{"formula": "cubic Ge (germanium)", "sg": "Fd-3m, No. 227", "case": "Tl on Ge's site at the intrinsic stacking fault on (111), in the q = -1 charge state", "xc": "r²SCAN (VASP)", "Bader charge of Tl at the site nearest the fault plane [e]": 0.0, "minimum Tl–Ge separation for the site nearest the fault plane [Å]": 2.594, "off-center displacement of Tl at the site closest to the fault plane [Å]": 0.02, "thallium Bader net charge away from the fault (bulk-like site) [e]": 0.0, "d_min(Tl–Ge) far from the fault [Å]": 2.583, "off-site shift Δr(Tl) at a site remote from the fault [Å]": 0.00}
{"formula": "excess Tl atom in non-crystalline InGaZnO4", "case": "charge state q = +1, arithmetic mean over cells", "xc": "DFT (r2SCAN)", "remark": "a learned potential made the glass; charge or spin leaves the guest in some cells", "Bader charge of Tl at the transition state of migration [e]": 1.07, "total magnetic moment at the transition state of migration [μ_B]": 0, "shortest interatomic distance to Tl at the migration transition state [Å]": 2.21, "transition-state strain energy of the glass matrix for migration [eV]": 3.72}